Computed values

DFT (r2SCAN) predicts that BiC2SbSc4 in P-6m2 has a reflectivity at 450 nm of 48 %, a reflectivity at 550 nm of 51 %, a reflectivity at 633 nm of 49 % and a reflectivity at 650 nm of 49 %.
DFT (r2SCAN) predicts that Pt2PdGa intermetallic in Fmmm has a reflectivity at 450 nm of 56 %, a reflectivity at 550 nm of 65 %, a reflectivity at 633 nm of 64 % and a reflectivity at 650 nm of 63 %.
DFT (r2SCAN) gives Ti4C2PS in P-6m2 a reflectivity at 450 nm of 43 %, a reflectivity at 550 nm of 45 %, a reflectivity at 633 nm of 50 % and a reflectivity at 650 nm of 49 %.
DFT (r2SCAN) predicts that Ti2PdGe2 (titanium palladium germanide) in C2/m has a reflectivity at 450 nm of 46 %, a reflectivity at 550 nm of 49 %, a reflectivity at 633 nm of 52 % and a reflectivity at 650 nm of 53 %.
DFT (r2SCAN) gives Ta3InC (tantalum indium carbide) in Cmcm a reflectivity at 450 nm of 46 %, a reflectivity at 550 nm of 51 %, a reflectivity at 633 nm of 53 % and a reflectivity at 650 nm of 53 %.
DFT (r2SCAN) predicts that HfNi5 intermetallic in P6/mmm has a reflectivity at 450 nm of 59 %, a reflectivity at 550 nm of 63 %, a reflectivity at 633 nm of 64 % and a reflectivity at 650 nm of 65 %.
DFT (r2SCAN) gives BaZn2SnSi in I4mm a reflectivity at 450 nm of 58 %, a reflectivity at 550 nm of 52 %, a reflectivity at 633 nm of 52 % and a reflectivity at 650 nm of 52 %.
DFT (r2SCAN) predicts that Ru3CuGa4 intermetallic in Pmmm has a reflectivity at 450 nm of 44 %, a reflectivity at 550 nm of 51 %, a reflectivity at 633 nm of 49 % and a reflectivity at 650 nm of 48 %.